First-principles data

Crystal  Case  Theory  Result
first transition state in the aqueous cleavage of the B-N bond of B(NH2)2-NHB(NH2)2 (a cluster model of boron nitride) by water (helped by H3PO4)  3 further explicit waters, etchant at 1 mol/L, associative path; at this point: B-O forms and H transfer  B3LYP-D4/C-PCM  length of the B–N bond to the leaving group 1.456 Å; modulus of the imaginary frequency ω<sub>i</sub> 213 cm^-1; bond-forming B–O distance 2.013 Å; ∠(incoming group···central atom–leaving group) 102 deg
reactant complex of the gas-phase ligand exchange Ti(N(CH3)2)4 + BCl3 → Ti(N(CH3)2)3Cl + BCl2N(CH3)2  in the singlet electronic state  ωB97X-D3(BJ)  B-N internuclear distance for the bond formed in going from reactants to products 1.53 Å; MBO(B–N) for the bond formed during the reaction 0.94